DFT results

r2SCAN predicts that PdNi$_4$Zn$_5$ [No. 123] has a density of states within about 0.2 eV of the Fermi level of 0.350 states/eV per atom. QSGW gives zinc-blende cadmium(II) sulfide (+1.5% uniaxial deformation along [111], cell otherwise fixed) a theoretical smallest direct gap of 2.579 eV. In the lab, unstrained CdS (zincblende, F-43m) shows a band gap of 2.4 eV (300 K, direct).